Calculations on monoclinic Mo2WS2Se4 in Cm with PET-MAD-S 1.6+D3(BJ) (machine-learned potential) yield a G_Hill of 32.63 GPa, an E_Hill of 78.97 GPa and a Voigt-Reuss-Hill Poisson ratio ν_VRH of 0.210.